First-principles data

We ran optB88-vdW on a Ge atom occupying a Sb lattice site (Ge_{Sb}) in HfScSb in No. 129 (1 in 8) and found that its average DOS within approximately ±0.4 eV of the Fermi level is 0.818 states/eV per atom.

When a thin (001)-oriented layer of Sn2RhCa (about 15 Å thick, with In for the outermost Sn) is calculated with DFT-PBEsol, the mean nearest-neighbour (NN) spacing is 2.761 Å, the distance between the outermost atomic planes is 14.19 Å and the nearest-neighbour distance from a substitution site to the rest of the slab is 2.690 Å.

We ran hybrid DFT (HSE06) on SnAg2La in No. 194 and found that its computed band gap Eg is 0.0 eV.

We ran DFT (r2SCAN) on Co4RuSi5 in No. 65 and found that its magnetic moment is 0.3 μB per atom.